Q: What does r²SCAN+rVV10 give for trigonal Ni$_{3}$Ba$_{2}$ (P$\bar{3}$m1)?
A: The volume is 27.2 Å³ per atom.

Task: estimate the r²SCAN+rVV10 result for InGaGeF6 (P3m1).
Answer: volume 16.3 Å³ per atom